Pd$_{6}$AgAu$_{3}$In$_{2}$ (Cm) by GGA-PBEsol (remark: without LO-TO splitting) -> highest Γ-point phonon frequency 199 cm-1
InGaO$_{3}$ (Cmc2$_{1}$), +1.5% axial strain in the [100] direction by HSE06+D3(BJ) (remark: without LO-TO splitting) -> highest Γ-point phonon frequency 734 cm-1
Pb$_{3}$Sn$_{2}$S$_{4}$Se (R3m), +0.8% (0001) biaxial strain by r²SCAN (remark: without LO-TO splitting) -> highest Γ-point phonon frequency 231 cm-1
CsRb2Br3 (P-3m1) by LDA (remark: without LO-TO splitting) -> highest Γ-point phonon frequency 116 cm-1